## SiGe (F-43m) with P on 1.56% of the Si sites (3.7×10²⁰ cm⁻³), ordered alloy, periodic array of neutral dopants, at the undoped r2SCAN lattice, no spin-orbit coupling
r²SCAN results
remark: not checked against measurements
shift of the valence band edge on doping (aligned at the host's cores): -0.026 eV
spectral weight kept by the valence band edge: 99 %
share of the valence band edge on P: 0.6 %
shift of the conduction band edge on doping (aligned at the host's cores): -0.038 eV
spectral weight kept by the conduction band edge: 97 %
share of the conduction band edge on P: 3.3 %